DFT results

When Al2Fe3Ge (P63/mmc) is calculated with r²SCAN, the atomic volume is 13.1 Å³/atom.
When Sr2CrNbO6 (P63/mmc) is calculated with r2SCAN+U, the atomic volume is 12.6 Å³/atom.
When Sr2BiVO6 (Cmc21) is calculated with r²SCAN, the atomic volume is 16.6 Å³/atom.
When AsCl4Cs (P21) is calculated with r2SCAN+rVV10, the atomic volume is 31.5 Å³/atom.